When the (101) surface of RhPt (space group P4/nmm) (10.2 Å film) is calculated with PBEsol (remark: doubtful), the average DOS within approximately ±0.2 eV of the Fermi level is 1.710 states/eV per atom.
When the tetragonal Ta<sub>2</sub>W(001) surface (space group I4/mmm, No. 139) (19.5 Å slab) is calculated with r²SCAN, the average DOS within approximately ±0.2 eV of the Fermi level is 0.792 states/eV per atom.